Crystal; Space group; System; Functional; Remark; Result
TaNbCAs; P63mc; -; DFT (r2SCAN); -; "a 3.341 angstrom; lattice constant c 11.83 angstrom"
rutile-type RuO2; -; Br substituting for O (Br(O)), 1 out of 16; TPSS; -; DOS near E_F (about ±0.4 eV) 0.636 states/eV per atom
AsOF; P21/c; P substituting for O (P(O)), 25% P-doped; r2SCAN+D3(BJ); -; computed E_LUMO − E_HOMO 0.000 eV
InGa4AlAs3N3; P1; -; DFT (r2SCAN); -; "crystallographic density D_x 5.649 g/cm3; nearest-neighbor distance averaged over all atoms 2.100 angstrom; a 5.850 angstrom; lattice parameter b 6.270 angstrom; lattice constant c 6.281 angstrom; average distance from N to its 4 nearest neighbors 2.027 angstrom"
V3Mn2ReCo3Pt3; P-1; -; MACE-MPA-0 (machine-learned potential); -; volume 13.2 Å³/atom
Ni6CuAl5; Immm; Fe substituting for Ni (Fe(Ni)) (next to 6 Al, 2 Cu and 6 Ni), 8.33% Fe-doped; DFT (LDA); -; "DOS near E_F (about ±0.4 eV) 0.555 states/eV per atom; spin polarisation in the vicinity of the Fermi level -5.72 %; total spin moment m_s of the cell 1.557 μB; largest atomic spin magnetic moment 1.266 μB"
Mg3Pd; P63/mmc; (11-20) surface, 6.9 Å film; hybrid DFT (HSE06); doubtful: it includes the strain energy of another functional's geometry; surface energy 0.88 J m-2
RhNi3(10-10); P63/mmc; 8.8-Å-thick slab; TM; doubtful: it includes the strain energy of another functional's geometry; surface energy 2.65 J m-2